Simulation summary

compound & symmetry & system & observed & theory & remark & result \\
\hline
tetragonal TiSrO3 & I4/mcm, No. 140 & Co interstitial migration, tetragonal, q = +3, unpaired electrons: 2 & - & r2SCAN & If the spin changes on the way, to 4 unpaired electrons, the barrier in HSE06 could be as low as 1.76 eV & migration barrier (in all three dimensions) 1.83 eV \\
MgS & - & S vacancy (V_S) diffusion, rock-salt, q = +2 & - & HSE06 & not checked against measurements & migration barrier (one hop, over the shortest distance, 3.68 Å) 1.78 eV \\
tetragonal Bi2OSe2 & P4/nmm, No. 129 & Bi vacancy (V_Bi) diffusion, ion charge: 3, path: the easiest & - & HSE06 on a learned potential's paths & - & migration barrier 0.74 eV \\
ZrO2 & - & H migration by the interstitial mechanism, monoclinic, charge -1 & - & r2SCAN & this method missed its lab check & migration barrier (within the (1 0 0) plane) 1.49 eV \\
MoS2 & - & Li interstitial migration, bulk 2H, q = +1 & - & r2SCAN & this method missed its lab check & migration barrier (within the (0 0 1) plane) 0.53 eV \\
CoSi2 & Fm-3m & Ti migration by the vacancy mechanism, fluorite-type, on Co's site, paired with a vacancy of Co & - & r2SCAN & - & migration barrier (in all three dimensions) 3.00 eV; top of the highest hop in which the guest moves 2.32 eV \\
TiO2 & - & B interstitial migration, anatase, q = +3 & - & RPA+ on HSE06's orbitals & this method missed its lab check & migration barrier (in all three dimensions) 1.19 eV \\
HfO2 & Pca21 & H migration by the interstitial mechanism, polar orthorhombic, charge -1 & - & HSE06 & - & migration barrier (along [1 0 0]) 0.82 eV \\
cubic Al5Y3O12 & Ia-3d, No. 230 & In interstitial migration, garnet, q = +1 & - & r2SCAN & - & migration barrier (in all three dimensions) 0.43 eV \\
GeO2 & P42/mnm & W migration by the interstitial mechanism, rutile, charge +6 & - & r2SCAN & r2SCAN's barrier changed by -0.87 eV from the smaller supercell to the larger, so it may not be converged in the cell's size; In r2SCAN a form with the displaced host atom further from the guest, or the host further rearranged, lies up to 0.9 eV below the lowest compact form & migration barrier (along [0 0 1]) 1.86 eV; upper bound on the migration barrier (in all three dimensions) 1.97 eV \\
monoclinic Al2O3 & C2/m, No. 12 & Br interstitial migration, θ-phase, q = +1 & - & HSE06 & - & migration barrier (along [0 1 0]) 0.34 eV \\
GaP & - & Cr interstitial migration, q = +1, unpaired electrons: 5 & - & HSE06 & - & migration barrier (in all three dimensions) 0.74 eV \\
ZnTe & - & Si interstitial migration, q = 0 & - & r2SCAN & - & migration barrier (in all three dimensions) 0.70 eV \\
ZrSiO4 & I41/amd & In migration by the interstitial mechanism, zircon-type, charge +3 & - & HSE06 & - & migration barrier (along [0 0 1]) 0.42 eV \\
GaAs & - & Te–vacancy pair moving on the As sublattice, q = -2 & - & RPA+ on HSE06's orbitals & The program warned of gap_may_close; this method missed its lab check & migration barrier (in all three dimensions) 3.17 eV \\
orthorhombic YF3 & Pnma, No. 62 & Sb interstitial migration, orthorhombic, q = +3 & - & HSE06 & - & migration barrier (along [0 1 0]) 1.30 eV \\
rhombohedral AlLaO3 & R-3c, No. 167 & Pt interstitial migration, rhombohedral, q = +2 & - & r2SCAN & - & migration barrier (in all three dimensions) 3.77 eV \\
SnO2 & - & Cl interstitial migration, rutile, q = +1 & - & CCSD(T) embedded in RPA+ & this method missed its lab check & migration barrier (along [0 0 1]) 0.80 eV \\
Cu & - & Co–vacancy pair moving on the Cu sublattice & Cu (Fm-3m): activation energy of diffusion = 2.26 eV (for Co, solute diffusion in dilute Cu-Co solid solution) & r2SCAN & - & migration barrier (in all three dimensions) 0.81 eV; top of the highest hop in which the guest moves 0.81 eV; activation energy of diffusion 1.99 eV; vacancy formation energy 1.18 eV; solute-vacancy binding energy (positive if they attract) -0.01 eV \\
GaN & - & F–vacancy pair moving on the N sublattice, q = +3 & - & HSE06 & The guest and the vacancy have formal charges of one sign, so they may repel, and be kept together only by the definition; this method missed its lab check & migration barrier (within the (0 0 1) plane) 3.42 eV \\
BN & - & Ag interstitial migration, zinc-blende, q = 0, unpaired electrons: 1 & - & HSE06 & this method missed its lab check & migration barrier (in all three dimensions) 2.79 eV \\
RbF & - & Rb migration by the vacancy mechanism, rock-salt, charge -1 & - & HSE06 & - & migration barrier (one hop, over the shortest distance, 3.99 Å) 0.70 eV \\
La2O3 & - & C migration by the interstitial mechanism, hexagonal, charge -2 & - & r2SCAN & this method missed its lab check & migration barrier (within the (0 0 1) plane) 1.96 eV \\
BAs & - & Mg interstitial migration, zinc-blende, q = +2 & - & RPA+ on r²SCAN's orbitals & this method missed its lab check & migration barrier (in all three dimensions) 2.09 eV \\
SiC & - & Zr interstitial migration, 3C, q = +4 & - & CCSD(T) embedded in RPA+ & In r2SCAN a form with the displaced host atom further from the guest, or the host further rearranged, lies up to 0.5 eV below the lowest compact form; this method missed its lab check & migration barrier (in all three dimensions) 2.64 eV \\
MgO & - & Ti interstitial migration, q = +2, unpaired electrons: 2 & - & HSE06 & In r2SCAN a form with the displaced host atom further from the guest, or the host further rearranged, lies up to 0.2 eV below the lowest compact form & migration barrier (in all three dimensions) 0.89 eV \\
Si & - & Se–vacancy pair moving on the Si sublattice, q = 0, unpaired electrons: 2 & - & HSE06 & If the spin changes on the way, to 0 unpaired electrons, the barrier in r2SCAN could be as low as 2.00 eV; If the spin changes on the way, to 0 unpaired electrons, the barrier in HSE06 could be as low as 2.01 eV; this method missed its lab check & migration barrier (in all three dimensions) 2.23 eV \\
InP & - & Sb interstitial migration, q = +3 & - & r2SCAN & - & migration barrier (in all three dimensions) 0.83 eV \\
AlAs & - & B interstitial migration, q = -1 & - & RPA+ on r²SCAN's orbitals & r2SCAN's gap at that k-point is only 0.31 eV in one structure, and the RPA is unsure at small gaps & migration barrier (in all three dimensions) 0.38 eV \\
monoclinic La3Si2O8Cl & C2/c, No. 15 & La vacancy (V_La) diffusion, ion charge: 3, path: the easiest & - & HSE06 on a learned potential's paths & - & migration barrier 2.69 eV \\
alpha-GeTe & R3m, No. 160 & Ge vacancy (V_Ge) diffusion, ion charge: 2, path: the easiest & - & r²SCAN+rVV10 on a learned potential's paths & - & migration barrier 1.37 eV \\
cubic NiRb2F6 & Fm-3m, No. 225 & Rb interstitial migration, ion charge: 1, path: the easiest & - & HSE06 on a learned potential's paths & - & migration barrier 1.80 eV \\